DFT results

transition-state theory on HSE06-D3(BJ)//r²SCAN+rVV10 predicts that the reaction C2H5O* + H* → EtOH at a full inhibitor layer of ethanol (bound by EtOH + OH* → C2H5O* + H2O; 3.4 per nm²) on W native oxide, modeled as a-WO₃ with 4.1 OH/nm² (slab cell with a surface area of 1.46 nm²) (remark: r2SCAN+rVV10 missed its lab check on layers' densities and losses; may be too low, as electrons probably enter the slab's coarsely sampled conduction band; one patch of a glass that a learned potential made) has an Arrhenius activation energy of the forward reaction at 250 °C of 0.20 eV, a log10 of the first-order rate constant of the forward reaction in s⁻¹ at 250 °C of 11.0, an Arrhenius-form activation energy for release of the gaseous product from the surface at 250 °C of 1.71 eV and a log10 of the first-order rate constant for desorption of the gaseous product in s⁻¹ at 250 °C of 2.0.
transition-state theory on optB88-vdW//r²SCAN+rVV10 gives the reaction C4H11O3Si* + H* → Si(nBu)(OH)3 at a full inhibitor layer of butyltrihydroxysilane (bound by Si(nBu)(OH)3 + H* → SiC4H11O2* + H2O; 2.8 per nm²) on amorphous SiO2 with 4.1 OH per nm² (1.45 nm² cell) (remark: r2SCAN+rVV10 missed its lab check on layers' densities and losses; a higher saddle may lie on the way; one patch of a glass that a learned potential made; the saddle covers only part of the step; the slab has a lower form) an Arrhenius activation energy of the forward reaction at 250 °C of 1.65 eV, a log10 of the first-order rate constant of the forward reaction in s⁻¹ at 250 °C of -2.0 and a log10(k_−1/s⁻¹) for the reverse step at 250 °C of 10.3.
transition-state theory on rev-vdW-DF2//r²SCAN+rVV10 predicts that the reaction C3H8Cl2NSi* + H* → C3H9Cl2NSi at a full inhibitor layer of trichloro(propyl)silane (bound by Si(nPr)Cl3 + H* → SiC3H7Cl2* + HCl; 2.6 per nm²) on a-Si₃N₄ surface bearing 4.3 NH₂ groups and 4.3 NH groups per nm² (slab cell with a surface area of 1.16 nm²) (remark: r2SCAN+rVV10 missed its lab check on layers' densities and losses; its edge-sharing tetrahedra may be unusually reactive; one patch of a glass that a learned potential made; the slab has a lower form) has an Arrhenius activation energy of the forward reaction at 250 °C of 2.58 eV and a log10 of the first-order rate constant of the forward reaction in s⁻¹ at 250 °C of -11.4.
transition-state theory on rev-vdW-DF2//r²SCAN+rVV10 predicts that the reaction C2H5S* → C2H5* + S* at a full inhibitor layer of ethanethiol (bound by EtSH → C2H5S* + ½ H2; 6.3 per nm²) on bare (0001) face of ruthenium (slab cell with a surface area of 1.57 nm²) (remark: r2SCAN+rVV10 missed its lab check on layers' densities and losses; its electronic state is in doubt) has an Arrhenius activation energy of the forward reaction at 250 °C of 0.77 eV, a log10 of the first-order rate constant of the forward reaction in s⁻¹ at 250 °C of 5.6 and a log10(r_fwd / s⁻¹) per site at 250 °C, reverse reaction neglected of 5.6.
transition-state theory on rev-vdW-DF2//r²SCAN+rVV10 gives the reaction C5H9O* → C4H9* + CO* at a full inhibitor layer of pivalic acid (bound by tBuCOOH → C5H9O* + O* + ½ H2; 2.6 per nm²) on bare (110) face of molybdenum (slab cell with a surface area of 1.54 nm²) (remark: r2SCAN+rVV10 missed its lab check on layers' densities and losses) an Arrhenius activation energy of the forward reaction at 250 °C of 1.63 eV, a log10 of the first-order rate constant of the forward reaction in s⁻¹ at 250 °C of -2.4 and a log10(r_fwd / s⁻¹) per site at 250 °C, reverse reaction neglected of -2.5.
transition-state theory on HSE06-D3(BJ)//r²SCAN+rVV10 gives the reaction C4H4N* + H* → pyrrole at a full inhibitor layer of pyrrole (bound by pyrrole + OH* → C4H4N* + H2O; 3.3 per nm²) on amorphous HfO₂ with 6.7 OH per 100 Å² of surface (slab cell with a surface area of 1.19 nm²) (remark: r2SCAN+rVV10 missed its lab check on layers' densities and losses; one patch of a glass that a learned potential made) an Arrhenius activation energy of the forward reaction at 250 °C of 0.49 eV, a log10 of the first-order rate constant of the forward reaction in s⁻¹ at 250 °C of 8.2, a log10(k_−1/s⁻¹) for the reverse step at 250 °C of 11.3, an Arrhenius-form activation energy for release of the gaseous product from the surface at 250 °C of 0.66 eV and a log10 of the first-order rate constant for desorption of the gaseous product in s⁻¹ at 250 °C of 10.4.
transition-state theory on rev-vdW-DF2//r²SCAN+rVV10 gives the reaction C2H5S* → C2H5* + S* at a full inhibitor layer of ethanethiol (bound by EtSH → C2H5S* + ½ H2; 6.1 per nm²) on bare (110) face of tungsten (slab cell with a surface area of 1.48 nm²) (remark: r2SCAN+rVV10 missed its lab check on layers' densities and losses; other bonds change too) an Arrhenius activation energy of the forward reaction at 250 °C of 0.52 eV, a log10 of the first-order rate constant of the forward reaction in s⁻¹ at 250 °C of 8.0 and a log10(r_fwd / s⁻¹) per site at 250 °C, reverse reaction neglected of 8.0.
transition-state theory on ωB97M-V//r²SCAN+rVV10 gives the reaction C5H10F3OSi* + H* → C5H11F3OSi at a full inhibitor layer of (dimethylamino)dimethyl(3,3,3-trifluoropropyl)silane (bound by SiMe2(C2H4CF3)(NMe2) + H* → SiC5H10F3* + C2H7N; 1.8 per nm²) on amorphous Al₂O₃ with 7.2 OH per 100 Å² of surface (slab cell with a surface area of 1.11 nm²) (remark: r2SCAN+rVV10 missed its lab check on layers' densities and losses; one patch of a glass that a learned potential made; the slab has a lower form) an Arrhenius activation energy of the forward reaction at 250 °C of 1.32 eV, a log10 of the first-order rate constant of the forward reaction in s⁻¹ at 250 °C of -0.2, a log10(k_−1/s⁻¹) for the reverse step at 250 °C of 12.3, an Arrhenius-form activation energy for release of the gaseous product from the surface at 250 °C of 1.26 eV and a log10 of the first-order rate constant for desorption of the gaseous product in s⁻¹ at 250 °C of 7.5.